Computed values

Compound	Space group	System	Functional	Remark	Result
B$_2$Al$_4$P$_5$As	P3m1, #156	+0.75% biaxial strain in the (0001) plane	r2SCAN	-	min. optical phonon freq. at Γ (imag. as negative) 62.78 cm^-1
strontium gallate (SrGa$_2$O$_4$)	Pnma, #62	-	rMS-RPBEl	doubtful: it includes the strain energy of another functional's geometry	formation energy per atom -1.94 eV/atom
La$_2$Ni$_2$SiAs	P$\bar{6}$m2, #187	-	r2SCAN	doubtful: two programs disagree under PBEsol	(ρλ)_c 501.4 10⁻¹⁶ Ω m²
Al7P2As3Sb2	R3m	-	HSE06	-	formation energy per atom -0.51 eV/atom
Pt$_3$InSb	P$\bar{6}$m2, #187	-	MACE-MPA-0 (machine-learned potential)	-	cell volume per atom 19.8 Å3/atom
CaHgCl$_2$	R$\bar{3}$m, #166	+3.38% shear strain between [0001] and [11-20]	PBEsol	-	theoretical direct band gap 3.284 eV
CsK2AgO2	I4/mmm	-	r2SCAN	without LO-TO splitting	top zone-centre optical mode 510 cm^-1
MoPt$_2$Au$_2$	P$\bar{3}$m1, #164	+1% uniaxial strain along [1-100]	EAM (force field)	-	cell volume per atom 16.0 Å3/atom
RbSnInBr4Cl2	C2	-	optPBE-vdW	-	theoretical E$_g$ 1.95 eV
CdGaSbSe	R3m, #160	-	HSE06	-	electron effective mass m* 0.06 m0
barium nitride (Ba$_3$N$_2$)	R$\bar{3}$c, #167	-	HSE06	-	theoretical E$_g$ 0.76 eV
ZnIn$_2$SiO$_6$	R3, #146	-	PBEsol	-	Debye characteristic temperature from elastic data 466.7 K